According to r2SCAN, the (001) surface plane of tetragonal Zr$_{5}$Zn$_{4}$ in I4/mmm has a surface energy of 1.64 J m⁻².

According to r2SCAN+rVV10, the (110) surface of CsKIn2Sb8 in Pmn21 has a surface energy of 0.53 J m⁻².

At the PBEsol level, the (111) surface of VCr3B8 in Pm (no spin) shows a surface energy of 2.90 J m⁻².

According to r2SCAN, the (001) surface plane of orthorhombic CaYHf$_{2}$N$_{4}$ in Imma has a surface energy of 1.27 J m⁻².

According to r2SCAN+rVV10, the (11-22) surface plane of trigonal Mo$_{5}$Ru in P-3m1 has a surface energy of 3.37 J m⁻².

According to r2SCAN, the (11-20) surface plane of rhombohedral HfTi$_{2}$Nb$_{6}$Mo in R-3m has a surface energy of 2.08 J m⁻².

According to r2SCAN+rVV10, the (211) surface plane of tetragonal BiInSe$_{2}$ in P4/mmm has a surface energy of 0.30 J m⁻².

At the r2SCAN level, the (112) surface of TaCuSi in I4/mmm shows a surface energy of 1.96 J m⁻².

According to r2SCAN, the (0001) surface of K3Ba4Mn12Ga4As16 in P-3m1 has a surface energy of 0.69 J m⁻².

According to r2SCAN, the (0001) surface plane of hexagonal ScZrTc$_{4}$ in P6$_{3}$mc has a surface energy of 2.53 J m⁻².

At the r2SCAN level, the (100) surface plane of monoclinic Pb$_{2}$Te$_{7}$O$_{16}$ in C2 shows a surface energy of 0.27 J m⁻².

At the r2SCAN+rVV10 level, the (301) surface plane of tetragonal KSn$_{2}$Br$_{5}$ in I4/mcm shows a surface energy of 0.26 J m⁻².

According to r2SCAN, the (110) surface plane of tetragonal Ba$_{2}$PbTiO$_{6}$ in P4mm has a surface energy of 1.20 J m⁻².

At the r2SCAN level, the (010) surface plane of orthorhombic tricobalt phosphide in Cmcm shows a surface energy of 1.75 J m⁻².

According to r2SCAN, the (221) surface plane of monoclinic sodium bismuth sulfide in C2/c has a surface energy of 0.31 J m⁻².

At the PBEsol level, the (21-31) surface plane of hexagonal vanadium disilicide shows a surface energy of 2.43 J m⁻².